Calculated properties

- NaAgMnF6 (space group P42nm): PBE+U cell volume per atom 14.7 Å^3/atom